Li3Sr2MnN4 [C2/c, no. 15] was studied in DFT (r2SCAN), where its volumetric mass density equals 4.14 g/cm3, its energy above the lowest-energy combination of other phases equals -33 meV atom⁻¹ and its cohesive energy equals 3.86 eV atom⁻¹. Within r2SCAN+rVV10, NO3I [P-1, no. 2] is found to have a volumetric mass density of 3.54 g/cm3, an energy above the lowest-energy combination of other phases of 127 meV atom⁻¹ and a cohesive energy of 3.08 eV atom⁻¹. Within r2SCAN+D4, BiSb (bismuth antimonide) [Pnma, no. 62] is found to have a volumetric mass density of 8.29 g/cm3, an energy above the lowest-energy combination of other phases of 35 meV atom⁻¹ and a N(EF) of 0.03 per eV per atom. Measurements on BiSb (R-3m) find a density of 8.392 g/cm³ (284.15 K, specific gravity of Bi-Sb alloy). BaGdCuSe3 [Cmcm] was studied in DFT (PBE), where its volumetric mass density equals 6.19 g/cm3, its energy above the lowest-energy combination of other phases equals -63 meV atom⁻¹ and its cohesive energy equals 4.43 eV atom⁻¹. C5H5NBrCl [P21/m, no. 11] was studied in r2SCAN+D4, where its volumetric mass density equals 1.97 g/cm3 and its energy above the lowest-energy combination of other phases equals 229 meV atom⁻¹. K2TlRhF6 [Pc, no. 7] was studied in DFT (PBEsol), where its volumetric mass density equals 4.87 g/cm3. RbLiMgI4 [I-4, no. 82] was studied in DFT (r2SCAN), where its volumetric mass density equals 3.44 g/cm3, its energy above the lowest-energy combination of other phases equals 15 meV atom⁻¹ and its cohesive energy equals 2.70 eV atom⁻¹. Within r2SCAN+rVV10, MgPtBr6 [Pnn2, no. 34] is found to have a volumetric mass density of 5.36 g/cm3 and a cohesive energy of 2.94 eV atom⁻¹. LuOF [P4/nmm] was studied in DFT (r2SCAN), where its volumetric mass density equals 9.21 g/cm3 and its cohesive energy equals 6.79 eV atom⁻¹. Within r2SCAN+rVV10, ThOSe (thorium oxyselenide) [P4/nmm, no. 129] is found to have a volumetric mass density of 9.52 g/cm3 and a cohesive energy of 7.27 eV atom⁻¹. In the lab, it shows a density of 9.61 g/cm³ (PbFCl type, directly measured density). Within rev-vdW-DF2, LiBiO2 [P4mm, no. 99] is found to have a volumetric mass density of 7.24 g/cm3 and an energy above the lowest-energy combination of other phases of 76 meV atom⁻¹. Within DFT (r2SCAN), CsCl-type GdAg [Pm-3m] is found to have a volumetric mass density of 8.99 g/cm3, an energy above the lowest-energy combination of other phases of -40 meV atom⁻¹, a cohesive energy of 3.71 eV atom⁻¹ and a N(EF) of 0.57 per eV per atom. CsHS (cesium hydrosulfide) [P4/nmm, no. 129] was studied in DFT (r2SCAN), where its volumetric mass density equals 3.43 g/cm3, its energy above the lowest-energy combination of other phases equals 18 meV atom⁻¹ and its cohesive energy equals 2.91 eV atom⁻¹. Within DFT (r2SCAN), MgMn6Ga4Sn2 [P6/mmm] is found to have a volumetric mass density of 6.70 g/cm3, a cohesive energy of 3.13 eV atom⁻¹ and a N(EF) of 0.407 per eV per atom. Within r2SCAN+rVV10, Ge2AsTe2 [R-3m, no. 166] is found to have a volumetric mass density of 6.00 g/cm3, an energy above the lowest-energy combination of other phases of 40 meV atom⁻¹, a cohesive energy of 3.26 eV atom⁻¹ and a N(EF) of 0.12 per eV per atom. Within DFT (r2SCAN), BaThI6 [C2] is found to have a volumetric mass density of 4.34 g/cm3, an energy above the lowest-energy combination of other phases of 32 meV atom⁻¹ and a cohesive energy of 3.58 eV atom⁻¹.